Calculated properties

Ag1 Nb8 [I4/mmm] by DFT-r2SCAN -> density of states within about 0.2 eV of the Fermi energy 0.932 states/eV per atom
Ti3PtZn2 [P4mm] by DFT (LDA) -> density of states within about 0.2 eV of the Fermi energy 0.688 states/eV per atom
Se1 Si2 Te1 Zr2 [P4mm] by DFT-r2SCAN -> atomic volume 21.1 Å³/atom
Be2 Mg1 Se3 [Cc] by DFT-PBEsol -> static dielectric constant ε0 8.2
Cl1 Li1 O2 [Cmcm] by r²SCANh -> calculated energy gap 4.10 eV
Al5 As3 P2 [Imm2] by DFT-PBEsol -> bulk modulus 78 GPa
BSi2As [I-42d] by TASK -> average electron effective mass 0.28 m_e
B1 Ga2 N2 P1 [Imm2] by PET-OMat-S (machine-learned potential) -> atomic volume 11.9 Å³/atom
B1 Ga2 In1 P4 [R3m], biaxially strained by -0.5% in the (0001) plane by HISS -> calculated lowest direct bandgap 1.295 eV, E_strain 0.617 meV/atom, average of the two in-plane principal stresses (tension taken as positive) -1.047 GPa
F3 Fr1 Sr1 [Pm-3m] by OFR2 -> atomic volume 21.5 Å³/atom
Al6 Ni1 Ru5 [P4/mmm] by DFT-r2SCAN -> intrinsic resistivity at 300 K 10.6 uOhm cm
Mg1 Pb1 S3 Sn1 [Imm2] by MACE-MPA-0 (machine-learned potential) -> lowest ω_opt(Γ) (< 0 if imaginary) -89.71 cm⁻¹
Ag2 Ni1 O4 Pd1 [P2/m], biaxially strained by +2% in the (001) plane by DFT-r2SCAN -> E_strain 5.737 meV/atom, average of the two in-plane principal stresses (tension taken as positive) 3.614 GPa
RuCo3Al4 [P4/mmm] by DFT-PBEsol -> atomic volume 11.8 Å³/atom
As2 Ga5 P3 [Imm2] by SCAN (remark: doubtful: it includes the strain energy of another functional's geometry) -> formation energy per atom -0.42 eV atom⁻¹
C1 Cd1 N2 [R-3m], biaxially strained by -0.5% in the (0001) plane by evGW0@r²SCAN -> calculated energy gap 4.12 eV